Computed values

Compound & Case & Functional & Remark & Stiffness matrix element C44 [GPa] & Stiffness matrix element C55 [GPa] & Stiffness matrix element C66 [GPa] \\
\hline
Ba,Nb-codoped polar orthorhombic ZrO₂ (Pca2₁) with 6.25% Ba and 12.5% Nb on the cation sites & 0 GPa, Zr₂₆Nb₄Ba₂O₆₄ quasirandom supercell, single configuration, single domain, 1-axis on the long axis, 3-axis on the polarization vector as defined from cubic fluorite & HSE06 hybrid DFT & not checked against measurements & 79 & 53 & 90 \\
Hf₀.₇₅Zr₀.₂₅O₂:Ti (Pca2₁, Ti on 6.25% of cation sites) & 0 GPa, Hf₂₃Zr₇Ti₂O₆₄ quasirandom supercell, single configuration, single domain, 1-axis on the long axis, 3-axis on the polarization vector as defined from cubic fluorite & DFT (PBEsol) & not checked against measurements & 86 & 84 & 127 \\
Hf₀.₂₅Zr₀.₇₅O₂:Si (Pca2₁, Si on 6.25% of cation sites) & 0 GPa, Zr₂₃Hf₇Si₂O₆₄ quasirandom supercell, single configuration, single domain, 1-axis on the long axis, 3-axis on the polarization vector as defined from cubic fluorite & HSE06 hybrid DFT & not checked against measurements; the polar phase is strongly distorted; a more distorted form of the stress-free polar phase is lower & 80 & 26 & 87 \\
Al,Mo-codoped polar orthorhombic HfO₂ (Pca2₁) with 6.25% Al and 3.12% Mo on the cation sites & 0 GPa, Hf₂₉Al₂MoO₆₄ quasirandom supercell, single configuration, single domain, 1-axis on the long axis, 3-axis on the polarization vector as defined from cubic fluorite & HSE06 hybrid DFT & not checked against measurements & 86 & 50 & 103 \\
praseodymium-doped Hf₀.₅Zr₀.₅O₂ in the polar Pca2_1 phase, Pr on 6.25% of cation sites with compensating V_O on 1.56% of O sites & 0 GPa, Hf₁₅Zr₁₅Pr₂O₆₃ quasirandom supercell, single configuration, single domain, 1-axis on the long axis, 3-axis on the polarization vector as defined from cubic fluorite & r²SCAN+rVV10 & not checked against measurements & 87 & 81 & 115 \\
yttrium-doped HfO₂ in the polar Pca2_1 phase, Y on 12.5% of cation sites with compensating V_O on 3.12% of O sites & single-domain (001) epitaxial film at -2% in-plane biaxial strain, single Hf₂₈Y₄O₆₂ SQS, 1 ∥ long axis, 3 ∥ polarization defined relative to the fluorite phase & r2SCAN meta-GGA & not checked against measurements & 81 & 70 & 115 \\
polar orthorhombic (Pca21) Hf0.5Zr0.5O2 with Ca on 3.12% of the cation sites and W on 3.12% of the cation sites & stress-free, one quasi-random Hf15Zr15CaWO64 cell, single domain, axis 1 the long one and 3 along the polarization as counted from fluorite & DFT-LDA & not checked against measurements & 88 & 93 & 132 \\
Hf₀.₅Zr₀.₅O₂ in the polar orthorhombic (Pca2₁) phase with anion-site C (1.56%) and compensating vacancies on 1.56% of the O sites & 0 GPa, Hf₁₆Zr₁₆CO₆₂ quasirandom supercell, single configuration, single domain, 1-axis on the long axis, 3-axis on the polarization vector as defined from cubic fluorite & DFT-LDA & not checked against measurements & 82 & 85 & 118 \\